Computed values

At the HSE level, pyrochlore Y2Hf2O7 [Fd-3m] shows a computed Eg^dir of 4.81 eV. According to r²SCAN, tetragonal Zn₂GeS₄ [I4̄2m] has a volume per atom of 21.2 Å3/atom. As measured, MnSiO3 (rhodonite, P-1) has a formation enthalpy of -1319 kJ/mol (298.15 K). At the r²SCAN level, monoclinic manganese metasilicate (MnSiO₃) [C2/c] shows a formation energy from the elements of -2.60 eV atom⁻¹. According to the study of doping limits (r²SCAN+rVV10, against HSE06's band edges), tetragonal CdZnSn₂As₄ [I4̄] has an E_CBM − E_pin for n-type doping of -0.54 eV and a p-type doping limit relative to the valence band maximum of -0.04 eV. At the r²SCAN+U level, tetragonal CsBa₂Co₂F₁₁ [I4/mmm] shows a ρ of 4.45 g/cc and a signed distance to the hull of all other phases (positive above) of -1 meV atom⁻¹. According to r²SCAN, tetragonal Sc₂SiSe [I4₁/amd] has a formation energy from the elements of -1.32 eV atom⁻¹. According to r²SCAN, Sr3In3Al2 [Cmcm] has a formation energy from the elements of -0.49 eV atom⁻¹. According to r²SCAN+rVV10, tetragonal LiDy₄S₅ [I4/m] has an incompressibility of 92 GPa. According to r²SCAN+rVV10, tetragonal BiIn₃Te₄ [I4/mmm] has a rigidity modulus of 14 GPa and a Young's modulus of 39 GPa. According to the study of a defect in HSE06 (with r²SCAN's lattice and size correction), V on Sn's site in Ca6SnO8 [Fm-3m] has a HSE06 donor ionization energy of 2.68 eV, a HSE06 acceptor ionisation energy of the defect, measured from the top of the valence band of 3.66 eV and a HSE06 ionization energy of the deepest defect level, measured from the nearer band edge of 2.27 eV. When In0.25Ga0.75As (alloy, F-43m) is measured, the band gap is 1.18 eV (film, strained on GaAs, optical measurement). According to HSEsol, cubic ordered In₀.₂₅Ga₀.₇₅As [P4̄3m] has a computed energy band gap of 0.98 eV. According to r²SCAN, hexagonal Ir₆Sn₅B₂ [P6̄2m] has a formation energy from the elements of -0.30 eV atom⁻¹. According to r²SCAN, against HSE06's band edges, Hᵢ in zinc-blende cadmium selenide has a formation energy of H_i⁺ at the VBM of 0.63 eV. At the the study of a defect (r²SCAN+rVV10, against HSE06's band edges) level, Niᵢ in luzonite-type In₀.₇₅Ga₀.₂₅As [P4̄3m] shows an energy of formation of the defect with the Fermi energy at the gap centre, in the growth limit that favours it of 1.63 eV and an interstitial formation energy at mid-gap (elemental reference) of 1.32 eV. According to r²SCAN, the (101̄0) facet of Ta₂GaC MAX phase has a surface energy γ of 2.06 J m⁻². According to r²SCAN, the (2 2 1) facet of monoclinic Ti₈C₃N₂ [C2/m] has a r²SCAN adsorption energy E_ads of molecularly adsorbed H₂ of -0.19 eV. At the GGA-PBEsol level, orthorhombic TaW₃B₄ [Pmm2] shows a ρ of 15.40 g/cc, a signed distance to the hull of all other phases (positive above) of 10 meV atom⁻¹ and an electronic DOS g(EF) of 0.32 per eV per atom. According to r²SCAN+rVV10, CuMg2InS4 [Pmn21] has an area-averaged γ of the equilibrium crystal shape (ECS) of 0.71 J m⁻², a percentage of total facet area from the dominant form in the equilibrium morphology of 36 %, a degree of flatness of the equilibrium particle shape of 1.07 and a formation energy of a 5-nanometer particle of -0.997 eV atom⁻¹. At the r²SCAN level, the (1 1 8) facet of tetragonal ordered HgTe₀.₂Se₀.₈ [I4̄m2] shows a surface energy γ of 0.20 J m⁻². At the r²SCAN level, the (011̄8) facet of rhombohedral Lu₃Fe₇Co₂ [R3̄m] shows a surface energy γ of 2.00 J m⁻². At the the study of a defect (r²SCAN, against HSE06's band edges, with one trapped carrier's self-interaction removed) level, Bi_Ge in orthorhombic strontium orthogermanate (Sr₂GeO₄) [Pna2₁] shows an energy of formation of the defect with the Fermi energy at the gap centre, in the growth limit that favours it of 1.13 eV. According to r²SCAN+rVV10, SrTe2S [P-421m] has a ρ of 5.12 g/cc, a signed distance to the hull of all other phases (positive above) of 329 meV atom⁻¹ and an atomisation energy per atom of 3.40 eV atom⁻¹. According to r²SCAN, Ca7GaNb8F48 [P-1] has a ρ of 2.81 g/cc, a signed distance to the hull of all other phases (positive above) of 46 meV atom⁻¹, an atomisation energy per atom of 5.27 eV atom⁻¹ and an electronic DOS g(EF) of 0.33 per eV per atom. According to r²SCAN, hexagonal cesium dicyanamide (CsC₂N₃) [P6₃/m] has a ρ of 2.43 g/cc and an atomisation energy per atom of 5.28 eV atom⁻¹. According to r²SCAN+rVV10, the (001) surface of Ca2SbH [P4/nmm] has a semi-local DFT electron affinity (EA) of 2.49 eV and an ionization potential (semilocal DFT) of 3.24 eV. According to r²SCAN+rVV10, the (101) surface of stannite Cu2HgSiTe4 [I-42m] has a surface energy γ of 0.49 J m⁻². According to r²SCAN, trigonal Y₆MgSi₂S₁₄ [P3] has a volume per atom of 20.8 Å3/atom. According to r²SCAN, the (1 0 1) facet of orthorhombic Mg₄TiN₄ [Cmcm] has a surface energy γ of 1.68 J m⁻². According to the study of a defect (r²SCAN, against HSE06's band edges), Ge_Sc in triclinic Sc₁₁Nb₃O₂₄ [P1] has an energy of formation of the defect with the Fermi energy at the gap centre, in the growth limit that favours it of 0.11 eV. At the the study of doping limits (r²SCAN+rVV10, against HSE06's band edges) level, Li2B2Se5 [Cmcm] shows a p-type doping limit relative to the valence band maximum of 0.12 eV. According to HSE, hexagonal lanthanum heptatantalate (LaTa₇O₁₉) [P6̄c2] has a net magnetic moment μ of 0.00 μB/atom. According to r²SCAN+rVV10, the (102) surface of Cs3ZnBr5 [I4/mcm] has a surface energy γ of 0.28 J m⁻².